{"formula": "monoclinic ordered Ba1.5Sr0.5Ag2Se3", "sg": "Cm, #8", "xc": "HISS+SOC", "remark": "doubtful: it includes the strain energy of another functional's geometry", "alloy formation enthalpy from the C2/m parent compounds Ba2Ag2Se3 and Sr2Ag2Se3 [meV atom⁻¹]": -8.479}